- monoclinic MoSe2 (molybdenum diselenide) (P2_1/m), ultrathin sheet, 4 layers thick: PBE+D3(BJ) cleavage energy 0.54 J/m²